Computed values

formula; system; theory; remark; highest occupied level of the slab's upper half (relative to vacuum) [eV]; lowest unoccupied level of the slab's upper half (relative to vacuum) [eV]
initially bare Si(111), with adatoms and rest atoms (2×2), after adsorbing 11.7 F per nm²; 1.53 nm² cell; HSE06//r²SCAN+rVV10; "a rebuilt layer, which a real surface needn't reach; r2SCAN+rVV10 missed its lab check on level shifts"; -7.07; -5.44